Computed values

| Formula | Case | Functional | Remark | Electron injection barrier at the electrode from which the polarization points away [eV] | n-type SBH (polarization into the interface) [eV] | Hole barrier Φ_h at the interface with negative bound polarization charge [eV] | E_F − E_V at the interface that the polarisation points towards [eV] |
|---|---|---|---|---|---|---|---|
| short-circuited RuO₂(100)/Hf₀.₅Zr₀.₅O₂(001)/RuO₂(100) capacitor with a polar Pca2_1 film and O-terminated electrodes | 8 cation planes thick, ordered alloy, rutile RuO2 strained to fit the film, abrupt single-domain model, polarization counted from cubic fluorite, with 1/2 O removed and 1/2 N added for each outermost cation at its top interface, polarized away from the top interface | PBEsol with a finer k-mesh on r²SCAN+rVV10 geometries | the same calculation in HSE06 missed its lab check; an electrode reconstructed; sensitive to spin | 2.51 | 1.62 | 1.51 | 2.40 |